Crystal; System; Theory; Remark; Result
a-SiO2 (4.1 OH/nm²); methylsilane adsorbed, A = 1.45 nm² per cell; transition-state theory on ωB97M-V//r2SCAN+rVV10; "not checked against measurements; one patch of a glass that a learned potential made; the slab has a lower form"; "Arrhenius activation energy for molecular desorption (250 °C) 0.42 eV; log10 k_des (k_des in s⁻¹) for desorption of the intact molecule at 150 °C 10.0; log10 k_des (k_des in s⁻¹) for desorption of the intact molecule at 250 °C 11.0; log10 k_des (k_des in s⁻¹) for desorption of the intact molecule at 350 °C 11.6; log10 k_des (k_des in s⁻¹) for desorption of the intact molecule at 450 °C 12.0"
clean (100) surface of TiN; tricarbonyl(trimethylenemethane)ruthenium adsorbed, A = 1.16 nm² per cell; transition-state theory on optB88-vdW//r2SCAN+rVV10; not checked against measurements; "Arrhenius activation energy for molecular desorption (250 °C) 1.20 eV; log10 k_des (k_des in s⁻¹) for desorption of the intact molecule at 150 °C 5.0; log10 k_des (k_des in s⁻¹) for desorption of the intact molecule at 250 °C 7.8; log10 k_des (k_des in s⁻¹) for desorption of the intact molecule at 350 °C 9.6; log10 k_des (k_des in s⁻¹) for desorption of the intact molecule at 450 °C 10.9"
a-Al2O3 (7.2 OH/nm²); diethyl disulfide adsorbed, A = 1.11 nm² per cell; transition-state theory on HSE06-D3(BJ)//r2SCAN+rVV10; "not checked against measurements; one patch of a glass that a learned potential made; the slab has a lower form"; "Arrhenius activation energy for molecular desorption (250 °C) 1.11 eV; log10 k_des (k_des in s⁻¹) for desorption of the intact molecule at 150 °C 4.1; log10 k_des (k_des in s⁻¹) for desorption of the intact molecule at 250 °C 6.6; log10 k_des (k_des in s⁻¹) for desorption of the intact molecule at 350 °C 8.3; log10 k_des (k_des in s⁻¹) for desorption of the intact molecule at 450 °C 9.5"
amorphous Si3N4 with 4.3×10¹⁴ cm⁻² NH2 and 4.3×10¹⁴ cm⁻² NH; "dimethylbis(methylcyclopentadienyl)hafnium adsorbed on a full inhibitor layer of acetylacetone (enol) (bound by Hacac + NH2* → C5H7O2* + NH3; 3.4 per nm²), A = 1.16 nm² per cell"; transition-state theory on r2SCAN+rVV10; "not checked against measurements; one patch of a glass that a learned potential made; the slab has a lower form; with estimated vibrations"; "Arrhenius activation energy for molecular desorption (250 °C) 0.65 eV; log10 of the prefactor of molecular desorption in s⁻¹ at 250 °C 18.4; log10 k_des (k_des in s⁻¹) for desorption of the intact molecule at 150 °C 10.6; log10 k_des (k_des in s⁻¹) for desorption of the intact molecule at 250 °C 12.1; log10 k_des (k_des in s⁻¹) for desorption of the intact molecule at 350 °C 13.1"
bare tungsten(110); "bis(tert-butylimido)bis(dimethylamido)molybdenum adsorbed on a full inhibitor layer of ethanol (bound by EtOH → C2H5O* + ½ H2; 6.7 per nm²), less one molecule per cell,, A = 1.48 nm² per cell"; transition-state theory on optB88-vdW//r2SCAN+rVV10; "not checked against measurements; the reference layer relaxed to a lower form; with estimated vibrations"; "Arrhenius activation energy for molecular desorption (250 °C) 0.94 eV; log10 k_des (k_des in s⁻¹) for desorption of the intact molecule at 150 °C 8.5; log10 k_des (k_des in s⁻¹) for desorption of the intact molecule at 250 °C 10.7; log10 k_des (k_des in s⁻¹) for desorption of the intact molecule at 350 °C 12.1"
bare copper(111); "TaCl5 adsorbed on a full inhibitor layer of butanethiol (bound by BuSH → C4H9S* + ½ H2; 6.1 per nm²), less one molecule per cell,, A = 1.48 nm² per cell"; transition-state theory on optB88-vdW//r2SCAN+rVV10; "not checked against measurements; with estimated vibrations"; "Arrhenius activation energy for molecular desorption (400 °C) 0.76 eV; log10 k_des (k_des in s⁻¹) for desorption of the intact molecule at 250 °C 9.3; log10 k_des (k_des in s⁻¹) for desorption of the intact molecule at 400 °C 11.0; log10 k_des (k_des in s⁻¹) for desorption of the intact molecule at 550 °C 12.0"
hydroxylated m-ZrO2(-111) with 4.5 bridging OH/nm²; Mo(C6H6)2 adsorbed, A = 1.33 nm² per cell; transition-state theory on r2SCAN+rVV10; "not checked against measurements; a structure isn't fully relaxed"; "Arrhenius activation energy for molecular desorption (250 °C) 0.81 eV; log10 of the prefactor of molecular desorption in s⁻¹ at 250 °C 16.4; log10 k_des (k_des in s⁻¹) for desorption of the intact molecule at 150 °C 6.8; log10 k_des (k_des in s⁻¹) for desorption of the intact molecule at 250 °C 8.6; log10 k_des (k_des in s⁻¹) for desorption of the intact molecule at 350 °C 9.9; log10 k_des (k_des in s⁻¹) for desorption of the intact molecule at 450 °C 10.7"
AlN(0001) with a mixed 3:1 NH2:NH3 termination, one group on every top Al atom; bis(acetylacetonato)dicarbonylruthenium adsorbed, A = 1.00 nm² per cell; transition-state theory on HSE06-D3(BJ)//r2SCAN+rVV10; "not checked against measurements; crowded by its periodic images; the polar slab has an unscreened field"; "Arrhenius activation energy for molecular desorption (250 °C) 0.68 eV; log10 k_des (k_des in s⁻¹) for desorption of the intact molecule at 150 °C 11.0; log10 k_des (k_des in s⁻¹) for desorption of the intact molecule at 250 °C 12.6"
bare ruthenium(0001); (diethylamino)trimethylsilane adsorbed, A = 1.01 nm² per cell; transition-state theory on r2SCAN+rVV10; -; "Arrhenius activation energy for molecular desorption (250 °C) 1.34 eV; log10 of the prefactor of molecular desorption in s⁻¹ at 250 °C 19.0; log10 k_des (k_des in s⁻¹) for desorption of the intact molecule at 150 °C 3.0; log10 k_des (k_des in s⁻¹) for desorption of the intact molecule at 250 °C 6.1; log10 k_des (k_des in s⁻¹) for desorption of the intact molecule at 350 °C 8.1; log10 k_des (k_des in s⁻¹) for desorption of the intact molecule at 450 °C 9.6"
a-HfO2 (6.7 OH/nm²); "HfCl4 adsorbed on a full inhibitor layer of butylamine (bound by BuNH2 + OH* → C4H10N* + H2O; 4.2 per nm²), less one molecule per cell,, A = 1.19 nm² per cell"; transition-state theory on ωB97M-V//r2SCAN+rVV10; "not checked against measurements; one patch of a glass that a learned potential made; with estimated vibrations"; "Arrhenius activation energy for molecular desorption (250 °C) 2.21 eV; log10 k_des (k_des in s⁻¹) for desorption of the intact molecule at 150 °C -9.2; log10 k_des (k_des in s⁻¹) for desorption of the intact molecule at 250 °C -4.2; log10 k_des (k_des in s⁻¹) for desorption of the intact molecule at 350 °C -0.8"
amorphous WO3 with 4.1 OH per nm² (a model of tungsten's native oxide); MoOF4 adsorbed, 1.46 nm² cell; transition-state theory on rev-vdW-DF2//r2SCAN+rVV10; "not checked against measurements; one patch of a glass that a learned potential made"; "Arrhenius activation energy for molecular desorption (250 °C) 0.67 eV; log10 k_des (k_des in s⁻¹) for desorption of the intact molecule at 150 °C 9.0; log10 k_des (k_des in s⁻¹) for desorption of the intact molecule at 250 °C 10.6; log10 k_des (k_des in s⁻¹) for desorption of the intact molecule at 350 °C 11.6; log10 k_des (k_des in s⁻¹) for desorption of the intact molecule at 450 °C 12.3"
bare cobalt(0001); "tricarbonyl(trimethylenemethane)ruthenium adsorbed on a full inhibitor layer of (dimethylamino)trimethylsilane (bound by SiMe3(NMe2) → SiC5H14N* + ½ H2; 2.0 per nm²), A = 1.47 nm² per cell"; transition-state theory on r2SCAN+rVV10; "not checked against measurements; it binds more strongly between the inhibitors; rates may be too high at low temperature; with estimated vibrations"; "Arrhenius activation energy for molecular desorption (250 °C) 0.57 eV; log10 of the prefactor of molecular desorption in s⁻¹ at 250 °C 17.6; log10 k_des (k_des in s⁻¹) for desorption of the intact molecule at 150 °C 10.7; log10 k_des (k_des in s⁻¹) for desorption of the intact molecule at 250 °C 12.0; log10 k_des (k_des in s⁻¹) for desorption of the intact molecule at 350 °C 12.9"
a-TiO2 (4.1 OH/nm²); "MoCl5 adsorbed on a full inhibitor layer of acetic acid (bound by AcOH + OH* → C2H3O2* + H2O; 4.1 per nm²), less one molecule per cell,, A = 1.46 nm² per cell"; transition-state theory on optB88-vdW//r2SCAN+rVV10; "not checked against measurements; one patch of a glass that a learned potential made; with estimated vibrations"; "Arrhenius activation energy for molecular desorption (400 °C) 1.16 eV; log10 k_des (k_des in s⁻¹) for desorption of the intact molecule at 250 °C 7.4; log10 k_des (k_des in s⁻¹) for desorption of the intact molecule at 400 °C 9.9; log10 k_des (k_des in s⁻¹) for desorption of the intact molecule at 550 °C 11.5"
Cu2O(100) with 5.6 bridging OH per nm² (a model of copper's native oxide); dicarbonyl(cyclopentadienyl)(ethyl)ruthenium adsorbed, 1.43 nm² cell; transition-state theory on HSE06-D3(BJ)//r2SCAN+rVV10; not checked against measurements; "Arrhenius activation energy for molecular desorption (250 °C) 0.81 eV; log10 k_des (k_des in s⁻¹) for desorption of the intact molecule at 150 °C 8.0; log10 k_des (k_des in s⁻¹) for desorption of the intact molecule at 250 °C 9.9; log10 k_des (k_des in s⁻¹) for desorption of the intact molecule at 350 °C 11.1; log10 k_des (k_des in s⁻¹) for desorption of the intact molecule at 450 °C 12.0"
amorphous Si2N2O (1.7 NH2/nm², 3.4 OH/nm², 3.4 NH/nm²); PH3 adsorbed, A = 1.18 nm² per cell; transition-state theory on rev-vdW-DF2//r2SCAN+rVV10; "not checked against measurements; one patch of a glass that a learned potential made; the slab has a lower form"; "Arrhenius activation energy for molecular desorption (250 °C) 0.19 eV; log10 k_des (k_des in s⁻¹) for desorption of the intact molecule at 150 °C 12.1; log10 k_des (k_des in s⁻¹) for desorption of the intact molecule at 250 °C 12.6; log10 k_des (k_des in s⁻¹) for desorption of the intact molecule at 350 °C 12.9; log10 k_des (k_des in s⁻¹) for desorption of the intact molecule at 450 °C 13.0"
bare molybdenum(110); RuO4 adsorbed, A = 1.12 nm² per cell; transition-state theory on r2SCAN+rVV10; -; "Arrhenius activation energy for molecular desorption (250 °C) 8.84 eV; log10 of the prefactor of molecular desorption in s⁻¹ at 250 °C 17.6; log10 k_des (k_des in s⁻¹) for desorption of the intact molecule at 150 °C -87.8; log10 k_des (k_des in s⁻¹) for desorption of the intact molecule at 250 °C -67.6; log10 k_des (k_des in s⁻¹) for desorption of the intact molecule at 350 °C -54.0; log10 k_des (k_des in s⁻¹) for desorption of the intact molecule at 450 °C -44.1"